Simulation summary

[RPBE] Cl diffusion along the coincidence interface of Mo(110) with N-terminated WC-type TaN(0001), matched at 15:14 surface cells, rotated by 0.4°, TaN strained by 1.4% and -0.7% (remark: the same calculation in r2SCAN missed its lab check; an idealized interface): activation energy for diffusion along [1̄11] (including any defect formation energy) = 3.77 eV, activation energy for diffusion along [11̄2] (including any defect formation energy) = 2.54 eV, change in diffusion activation energy from bulk to boundary (direction of lowest activation energy) = -0.46 eV, minimum Qgb plus segregation energy, relative to lattice diffusion = -1.79 eV
[DFT (r2SCAN)] amorphous In-Ga-Zn-O (In:Ga:Zn = 4:1:1), 12 O atoms (those within 4 Å of the defect) at interstitial H (charge -1; as H on metal; nearest metals Zn at 1.6 Å, In at 1.9 Å, Ga at 2.8 Å, In at 2.9 Å and Ga at 3.0 Å) (remark: not checked against measurements; a learned potential made the glass; usually not the lowest form at this charge; includes a lasting rearrangement of the glass; without the cell's charged background, about 0.2 eV higher per unit of positive charge): mean O 1s ΔBE (initial state, same atoms, defective minus defect-free) = -0.04 eV
[DFT (PBEsol)] Zn_4 cluster adsorbed on Mo(110), before reaction with the surface (remark: the same calculation in r2SCAN+rVV10 missed its lab check): energy of the heaped or upright form relative to the flat-lying form = 1.10 eV
[PBEsol on HSE06 geometries] monoclinic zirconium oxide, Nb_Zr–Sr_Zr pair, charge 0, spin 1/2, about C1 symmetry, nucleus: Zr with 7 O at 2.03 to 2.48 Å, 2.04 Å from the atom with the most spin (remark: this charge is never the stable one; the isotropic part is numerically unsure by about 3 MHz; the isotropic part lacks core polarization): a_iso(⁹¹Zr) = 9.84 MHz